Calculated properties

trigonal ditantalum carbide (No. 164), vacancy-mediated migration of Pt, Ta sublattice, paired with V_Ta, rich limits at the elemental references or the onset of spontaneous vacancy formation, other compounds not considered / optB86b-vdW on r2SCAN geometries (remark: the same calculation in r2SCAN missed its lab check; diffusion in real samples may be far faster) / activation energy of diffusion with equilibrium vacancies (Ta-rich) 7.27 eV / activation energy of diffusion with equilibrium vacancies (C-rich) 6.27 eV
RhAl (Pm-3m), Sc migration by the vacancy mechanism, on Rh's site, paired with a vacancy of Rh, rich limits set by the pure elements or spontaneous vacancies, ignoring other compounds / RPBE on r2SCAN geometries (remark: the same calculation in r2SCAN missed its lab check; may not be converged with the cell's size; an upper bound; diffusion in real samples may be far faster) / activation energy of diffusion with equilibrium vacancies (Rh-rich) 4.73 eV / activation energy of diffusion with equilibrium vacancies (Al-rich) 3.14 eV
ZrC (Fm-3m), K migration by the vacancy mechanism, on Zr's site, paired with a vacancy of Zr, rich limits set by the pure elements or spontaneous vacancies, ignoring other compounds / optB86b-vdW on r2SCAN geometries (remark: the same calculation in r2SCAN missed its lab check; a lower path may be missing; diffusion in real samples may be far faster) / activation energy of diffusion with equilibrium vacancies (Zr-rich) 8.04 eV / activation energy of diffusion with equilibrium vacancies (C-rich) 6.85 eV
tetragonal Nb4N3 (No. 139), vacancy-mediated migration of Cr, Nb sublattice, paired with V_Nb, rich limits at the elemental references or the onset of spontaneous vacancy formation, other compounds not considered / PBEsol on r2SCAN geometries (remark: the same calculation in r2SCAN missed its lab check; diffusion in real samples may be far faster) / activation energy of diffusion with equilibrium vacancies (Nb-rich) 5.24 eV / activation energy of diffusion with equilibrium vacancies (N-rich) 3.21 eV
cubic purple gold (No. 225), vacancy-mediated migration of Sc, Al sublattice, paired with V_Al, rich limits at the elemental references or the onset of spontaneous vacancy formation, other compounds not considered / r²SCAN (remark: this method missed its lab check; diffusion in real samples may be far faster) / activation energy of diffusion with equilibrium vacancies (Au-rich) 2.13 eV / activation energy of diffusion with equilibrium vacancies (Al-rich) 2.85 eV
orthorhombic molybdenum mononitride (No. 62), vacancy-mediated migration of Sc, replacing molybdenum, paired with a molybdenum vacancy, axes b < c < a, rich limits from the pure elements or spontaneous vacancy formation, competing compounds not considered / RPBE on r2SCAN geometries (remark: the same calculation in r2SCAN missed its lab check; the perfect host can distort, which makes this less sure; a structure wasn't relaxed in its final electronic state; diffusion in real samples may be far faster) / activation energy of diffusion with equilibrium vacancies (Mo-rich) 2.95 eV / activation energy of diffusion with equilibrium vacancies (N-rich) 2.51 eV
cubic trinickel silicide (No. 221), vacancy-mediated migration of La, Ni sublattice, paired with V_Ni, rich limits at the elemental references or the onset of spontaneous vacancy formation, other compounds not considered / RPBE on r2SCAN geometries (remark: the same calculation in r2SCAN missed its lab check; an upper bound; diffusion in real samples may be far faster) / activation energy of diffusion with equilibrium vacancies (Ni-rich) 1.72 eV / activation energy of diffusion with equilibrium vacancies (Si-rich) 1.15 eV
tetragonal niobium trialuminide (No. 139), vacancy-mediated migration of Ni, Al sublattice, paired with V_Al, rich limits at the elemental references or the onset of spontaneous vacancy formation, other compounds not considered / PBEsol on r2SCAN geometries (remark: the same calculation in r2SCAN missed its lab check; diffusion in real samples may be far faster) / activation energy of diffusion with equilibrium vacancies (Nb-rich) 3.74 eV / activation energy of diffusion with equilibrium vacancies (Al-rich) 4.31 eV
cubic platinum dialuminide (No. 225), vacancy-mediated migration of Mo, Al sublattice, paired with V_Al, rich limits at the elemental references or the onset of spontaneous vacancy formation, other compounds not considered / RPBE on r2SCAN geometries (remark: the same calculation in r2SCAN missed its lab check; diffusion in real samples may be far faster) / activation energy of diffusion with equilibrium vacancies (Pt-rich) 2.10 eV / activation energy of diffusion with equilibrium vacancies (Al-rich) 3.42 eV
hexagonal osmium (No. 194), vacancy-mediated migration of Ag, substituting for Os, as a complex with a vacant Os site / optB86b-vdW on r2SCAN geometries (remark: the same calculation in r2SCAN missed its lab check on differences between solutes) / activation energy of diffusion with equilibrium vacancies 5.83 eV / activation energy of diffusion at a fixed vacancy concentration 2.53 eV
cubic tantalum monocarbide (No. 225), vacancy-mediated migration of Sc, Ta sublattice, paired with V_Ta, rich limits at the elemental references or the onset of spontaneous vacancy formation, other compounds not considered / r²SCAN (remark: this method missed its lab check; a saddle isn't fully relaxed; diffusion in real samples may be far faster) / activation energy of diffusion with equilibrium vacancies (Ta-rich) 8.30 eV / activation energy of diffusion with equilibrium vacancies (C-rich) 7.67 eV
cubic AlOs (No. 221), vacancy-mediated migration of Ni, Os sublattice, paired with V_Os, rich limits at the elemental references or the onset of spontaneous vacancy formation, other compounds not considered / RPBE on r2SCAN geometries (remark: the same calculation in r2SCAN missed its lab check; an upper bound; diffusion in real samples may be far faster) / activation energy of diffusion with equilibrium vacancies (Os-rich) 3.96 eV / activation energy of diffusion with equilibrium vacancies (Al-rich) 3.24 eV
hexagonal niobium mononitride (No. 187), vacancy-mediated migration of Pt, Nb sublattice, paired with V_Nb, rich limits at the elemental references or the onset of spontaneous vacancy formation, other compounds not considered / PBEsol on r2SCAN geometries (remark: the same calculation in r2SCAN missed its lab check; diffusion in real samples may be far faster) / activation energy of diffusion with equilibrium vacancies (Nb-rich) 5.96 eV / activation energy of diffusion with equilibrium vacancies (N-rich) 3.30 eV
hexagonal AlTi2N (No. 194), vacancy-mediated migration of Ge, substituting for Al, as a complex with a vacant Al site / PBEsol on r2SCAN geometries (remark: the same calculation in r2SCAN missed its lab check; diffusion in real samples may be far faster) / activation energy of diffusion with equilibrium vacancies (against bulk Al) 3.78 eV
hexagonal tantalum mononitride (No. 189), vacancy-mediated migration of Zr, Ta sublattice, paired with V_Ta, rich limits at the elemental references or the onset of spontaneous vacancy formation, other compounds not considered / PBEsol on r2SCAN geometries (remark: the same calculation in r2SCAN missed its lab check; may not be converged with the cell's size; diffusion in real samples may be far faster) / activation energy of diffusion with equilibrium vacancies (Ta-rich) 6.80 eV / activation energy of diffusion with equilibrium vacancies (N-rich) 4.11 eV
tetragonal copper dialuminide (No. 140), vacancy-mediated migration of Sb, Al sublattice, paired with V_Al, rich limits at the elemental references or the onset of spontaneous vacancy formation, other compounds not considered / PBEsol on r2SCAN geometries (remark: the same calculation in r2SCAN missed its lab check; an upper bound; diffusion in real samples may be far faster) / activation energy of diffusion with equilibrium vacancies (Cu-rich) 1.71 eV / activation energy of diffusion with equilibrium vacancies (Al-rich) 1.98 eV